Computed values

amorphous SiO$_{2}$ slab bearing 4.1 F atoms per nm² of surface, band of the Si-F stretch of F bonded to Si (4 modes per cell), simulation cell of 1.5 nm² by rev-vdW-DF2 (remark: one small patch, and a learned potential made the glass) => mean length of the stretching bonds 1.586 Å